With r2SCAN+rVV10, we obtain for a free-standing (011) slab of polar orthorhombic (Pca21) ZrO₂ with 10 cation layers (polar axis c, bare) (remark: not checked against measurements; it may have no barrier to the lower form; only metastable) a mean cation Bader charge Q_B in cation layer 1 from the positively polarised surface of 2.57 e, a mean cation Bader charge Q_B in cation layer 2 from the positively polarised surface of 2.65 e, a mean cation Bader charge Q_B in cation layer 3 from the positively polarised surface of 2.68 e, a mean cation Bader charge Q_B in cation layer 4 from the positively polarised surface of 2.68 e, a mean cation Bader charge Q_B in cation layer 5 from the positively polarised surface of 2.68 e and a mean cation Bader charge Q_B in cation layer 6 from the positively polarised surface of 2.68 e.